Mg₅In (space group Amm2) / r²SCAN / formation energy from the elements -0.04 eV per atom